Calculated properties

When HgCdSe2 [R3m] is calculated with GW (G0W0 from HSE06), the theoretical direct band gap is 0.75 eV, the renormalisation factor Z at the valence-band maximum is 0.74 and the quasiparticle weight at the conduction band minimum is 0.77.

When Rb2SnTe3 [P-1] is calculated with HSE, the theoretical direct band gap is 2.00 eV, the theoretical band gap in the presence of spin-orbit coupling is 1.61 eV and the theoretical direct band gap with SOC is 1.91 eV.

We ran HSE on Li2RuO4 [P4122] and found that its theoretical direct band gap is 0.53 eV.

We ran r²SCAN on PmCmV2O8 [I-4m2] (remark: 4f levels left out) and found that its theoretical direct band gap is 2.60 eV and its theoretical band gap in the presence of spin-orbit coupling is 1.99 eV.

We ran HSE on GaAlV2O6 [R3] and found that its theoretical direct band gap is 2.92 eV.

We ran HSE on Zn2Ta2VO8 [C2/c] and found that its theoretical direct band gap is 2.36 eV and its theoretical band gap in the presence of spin-orbit coupling is 2.30 eV.

We ran HSE on AgHg(SO4)2 [C2/m] and found that its theoretical direct band gap is 1.78 eV and its theoretical band gap in the presence of spin-orbit coupling is 1.67 eV.

When WMoTeSe3 [P-6m2] is calculated with r2SCAN+rVV10, the theoretical direct band gap is 0.74 eV and the theoretical band gap in the presence of spin-orbit coupling is 0.60 eV.

We ran HSE on C10H6Cd2O10 [C2/c] and found that its theoretical direct band gap is 4.04 eV and its theoretical band gap in the presence of spin-orbit coupling is 4.02 eV.

When Sr3ZnIrO6 [C2/c] is calculated with HSE, the theoretical direct band gap is 1.41 eV.

We ran HSE on AgPd4O8 [C2/m] and found that its theoretical direct band gap is 0.74 eV.

We ran HSE on Cu2HgI3Br [Cm] and found that its theoretical direct band gap is 1.69 eV, its theoretical band gap in the presence of spin-orbit coupling is 1.51 eV and its theoretical direct band gap with SOC is 1.51 eV.

When SrAcGaS4 [P2_1/m] is calculated with HSE, the theoretical direct band gap is 2.96 eV, the theoretical band gap in the presence of spin-orbit coupling is 2.69 eV and the theoretical direct band gap with SOC is 2.96 eV.

When RbCeRuH6 [F-43m] is calculated with HSE, the theoretical direct band gap is 3.37 eV.

We ran r2SCAN+U on MnSc2TeO8 [Cmmm] and found that its theoretical direct band gap is 1.46 eV and its theoretical band gap in the presence of spin-orbit coupling is 1.13 eV.

When Ca5Zr3F22 [P2_12_12] is calculated with r²SCAN, the theoretical direct band gap is 6.22 eV.

We ran r2SCAN+rVV10 on GaSiAsTe [P3m1] and found that its theoretical direct band gap is 0.49 eV and its theoretical band gap in the presence of spin-orbit coupling is 0.43 eV.

We ran HSE on YAlTiO5 [Pbam] and found that its theoretical direct band gap is 5.26 eV and its theoretical band gap in the presence of spin-orbit coupling is 5.21 eV.

When ZnNiPuO6 [C2/c] is calculated with r2SCAN+U, the theoretical direct band gap is 1.01 eV and the theoretical band gap in the presence of spin-orbit coupling is 0.84 eV.

We ran HSE on Fr3KSe2 [P-4m2] and found that its theoretical direct band gap is 2.21 eV, its theoretical band gap in the presence of spin-orbit coupling is 2.04 eV and its theoretical direct band gap with SOC is 2.17 eV.

We ran HSE on Pb(XeF2)3(PF6)2 [C2/m] and found that its theoretical direct band gap is 4.40 eV, its theoretical band gap in the presence of spin-orbit coupling is 4.28 eV and its theoretical direct band gap with SOC is 4.30 eV.

We ran r2SCAN+rVV10 on ZnIr2Te4 [Fd-3m] and found that its theoretical direct band gap is 0.84 eV and its theoretical band gap in the presence of spin-orbit coupling is 0.34 eV.

We ran HSE on Ga2AlTe3 [C2/m] and found that its theoretical direct band gap is 1.64 eV, its theoretical band gap in the presence of spin-orbit coupling is 1.57 eV and its theoretical direct band gap with SOC is 1.57 eV.

We ran HSE on Cs3BaMg2H9 [P-3m1] and found that its theoretical direct band gap is 3.55 eV and its theoretical band gap in the presence of spin-orbit coupling is 3.56 eV.

When Ba3EuIr2O9 [C2/c] is calculated with HSE, the theoretical direct band gap is 0.42 eV.

When Ra2H2Te [I4/mmm] is calculated with HSE, the theoretical direct band gap is 2.62 eV, the theoretical band gap in the presence of spin-orbit coupling is 2.29 eV and the theoretical direct band gap with SOC is 2.32 eV.

When ZrMoO4 [I4_1/amd] is calculated with HSE, the theoretical direct band gap is 3.48 eV.

When zinc hexafluorogermanate [P-31c] is calculated with HSE, the theoretical direct band gap is 7.28 eV and the theoretical band gap in the presence of spin-orbit coupling is 7.17 eV.

When RhAt3 [C2/m] is calculated with HSE, the theoretical direct band gap is 1.49 eV, the theoretical band gap in the presence of spin-orbit coupling is 0.11 eV and the theoretical direct band gap with SOC is 0.50 eV.

When Rb2FeSe2 [Ibam] is calculated with HSE, the theoretical direct band gap is 2.89 eV.

We ran HSE on Gd6NpO12 [R-3] and found that its theoretical direct band gap is 3.73 eV.

When Na3Mn2O6 [C2] is calculated with HSE, the theoretical direct band gap is 0.43 eV.